Relaxed structures from a DFT study of one He atom on free-standing graphene with a trivacancy

They can include metastable forms, forms that only their symmetry keeps from distorting, and reference structures, such as a clean host or a free molecule. Many lattices were held, and may come from another functional. Learned potentials proposed many of the starting structures, and made any amorphous part.

A sheet (69 C and 1 He atoms, net moment 1 μB), relaxed in r2SCAN+rVV10:
70
Lattice="14.7365 0 0 -7.3683 12.7622 0 0 0 14" pbc="T T F"
C 4.907 0.115 5.603
C 7.368 0.127 5.603
C 9.828 0.117 5.603
C 2.399 1.367 5.6
C 12.337 1.374 5.6
C 4.905 1.529 5.603
C 9.833 1.528 5.602
C 0.001 1.605 5.592
C 7.369 1.554 5.603
C -1.227 2.191 5.596
C 1.228 2.189 5.596
C 3.644 2.166 5.602
C 11.091 2.169 5.601
C 6.136 2.262 5.603
C 8.598 2.262 5.603
C -1.236 3.635 5.599
C 1.239 3.636 5.599
C 3.673 3.629 5.601
C 11.064 3.631 5.601
C 6.144 3.69 5.602
C 8.595 3.691 5.602
C 0.001 4.335 5.599
C -2.461 4.361 5.6
C 2.461 4.361 5.6
C 4.905 4.385 5.602
C 7.368 4.419 5.602
C 9.832 4.386 5.601
C -2.467 5.793 5.601
C 0.002 5.767 5.6
C 2.471 5.792 5.601
C 4.928 5.838 5.602
C 9.812 5.838 5.601
C 7.369 5.868 5.602
C -3.695 6.533 5.601
C -1.227 6.483 5.601
C 1.228 6.483 5.601
C 3.696 6.533 5.602
C 6.156 6.6 5.602
C 8.581 6.601 5.601
C -1.223 7.905 5.602
C 1.228 7.905 5.602
C -3.699 7.969 5.602
C 3.702 7.967 5.602
C 6.173 8.076 5.601
C 8.567 8.076 5.601
C -2.449 8.624 5.602
C 0.001 8.614 5.602
C 2.451 8.624 5.602
C -4.925 8.735 5.601
C 4.927 8.733 5.602
C 7.37 8.895 5.601
C -2.429 10.04 5.602
C 0.002 10.043 5.603
C 2.434 10.04 5.603
C -4.904 10.167 5.601
C 4.91 10.166 5.602
C 7.372 10.538 5.601
C -3.623 10.746 5.602
C 3.627 10.747 5.603
C -1.211 10.755 5.603
C 1.213 10.756 5.603
C -5.975 11.139 5.601
C 5.983 11.126 5.601
C -3.678 12.148 5.602
C 3.679 12.149 5.603
C -1.223 12.173 5.603
C 1.225 12.175 5.603
C -4.995 12.654 5.601
C 4.989 12.662 5.601
He 0.208 0.067 8.408

A sheet (69 C and 1 He atoms, net moment 1 μB), relaxed in r2SCAN+rVV10:
70
Lattice="14.7365 0 0 -7.3683 12.7622 0 0 0 14" pbc="T T F"
C 4.907 0.115 5.61
C 7.367 0.127 5.61
C 9.827 0.117 5.61
C 2.399 1.368 5.607
C 12.336 1.374 5.607
C 4.905 1.529 5.61
C 9.832 1.528 5.61
C 0 1.605 5.603
C 7.368 1.554 5.61
C -1.228 2.191 5.605
C 1.227 2.189 5.605
C 3.644 2.166 5.608
C 11.09 2.168 5.608
C 6.136 2.262 5.61
C 8.597 2.262 5.61
C -1.236 3.635 5.606
C 1.238 3.636 5.606
C 3.673 3.629 5.608
C 11.063 3.631 5.608
C 6.143 3.689 5.609
C 8.594 3.691 5.609
C 0 4.335 5.606
C -2.462 4.361 5.607
C 2.46 4.36 5.607
C 4.904 4.385 5.608
C 7.367 4.419 5.609
C 9.831 4.386 5.608
C -2.468 5.793 5.607
C 0.001 5.767 5.607
C 2.47 5.792 5.608
C 4.927 5.838 5.608
C 9.811 5.838 5.608
C 7.368 5.868 5.608
C -3.696 6.533 5.608
C -1.228 6.483 5.607
C 1.227 6.483 5.608
C 3.695 6.533 5.608
C 6.155 6.599 5.608
C 8.581 6.601 5.608
C -1.224 7.905 5.608
C 1.227 7.905 5.608
C -3.7 7.968 5.608
C 3.701 7.967 5.608
C 6.172 8.076 5.608
C 8.566 8.076 5.608
C -2.45 8.624 5.608
C 0 8.614 5.609
C 2.45 8.624 5.609
C -4.926 8.735 5.608
C 4.926 8.733 5.608
C 7.369 8.894 5.608
C -2.43 10.04 5.609
C 0.001 10.043 5.61
C 2.433 10.039 5.609
C -4.904 10.167 5.608
C 4.909 10.166 5.609
C 7.371 10.538 5.608
C -3.624 10.746 5.609
C 3.626 10.747 5.609
C -1.212 10.755 5.61
C 1.212 10.756 5.61
C -5.976 11.139 5.608
C 5.982 11.126 5.608
C -3.679 12.148 5.609
C 3.678 12.149 5.61
C -1.224 12.173 5.61
C 1.224 12.174 5.61
C -4.996 12.654 5.608
C 4.988 12.662 5.609
He -7.257 12.726 8.397

A sheet (69 C and 1 He atoms, net moment 1 μB), relaxed in r2SCAN+rVV10:
70
Lattice="14.7365 0 0 -7.3683 12.7622 0 0 0 14" pbc="T T F"
He 7.384 12.714 5.647
C 4.907 0.114 8.341
C 7.367 0.126 8.341
C 9.827 0.116 8.342
C 2.398 1.367 8.345
C 12.336 1.373 8.346
C 4.904 1.528 8.342
C 9.832 1.528 8.342
C 7.368 1.554 8.341
C -1.228 2.19 8.349
C 1.227 2.189 8.349
C 3.644 2.165 8.343
C 11.09 2.168 8.344
C 6.136 2.261 8.341
C 8.597 2.262 8.342
C -1.236 3.635 8.347
C 1.238 3.635 8.347
C 3.673 3.628 8.344
C 11.063 3.631 8.344
C 6.143 3.689 8.342
C 8.594 3.69 8.342
C 0 4.335 8.347
C -2.462 4.36 8.345
C 2.46 4.36 8.345
C 4.904 4.384 8.343
C 7.367 4.418 8.343
C 9.831 4.386 8.343
C -2.468 5.793 8.345
C 0.001 5.766 8.345
C 2.47 5.791 8.345
C 4.927 5.837 8.344
C 9.811 5.837 8.344
C 7.368 5.867 8.343
C -3.696 6.533 8.344
C -1.228 6.482 8.345
C 1.228 6.482 8.345
C 3.695 6.532 8.344
C 6.155 6.599 8.344
C 8.58 6.6 8.344
C -1.224 7.904 8.343
C 1.227 7.905 8.344
C -3.7 7.968 8.344
C 3.701 7.967 8.344
C 6.172 8.076 8.344
C 8.566 8.075 8.344
C -2.45 8.624 8.343
C 0 8.614 8.343
C 2.45 8.623 8.343
C -4.926 8.734 8.344
C 4.926 8.732 8.344
C 7.368 8.894 8.344
C -2.43 10.039 8.342
C 0.001 10.042 8.342
C 2.433 10.039 8.342
C -4.904 10.167 8.343
C 4.909 10.165 8.344
C 7.371 10.538 8.344
C -3.624 10.745 8.342
C 3.626 10.746 8.342
C -1.212 10.755 8.342
C 1.212 10.755 8.342
C -5.976 11.139 8.344
C 5.982 11.126 8.344
C -3.679 12.147 8.342
C 3.678 12.149 8.342
C -1.224 12.173 8.341
C 1.224 12.174 8.341
C -4.996 12.654 8.343
C 4.988 12.662 8.344
C 0 1.604 8.353
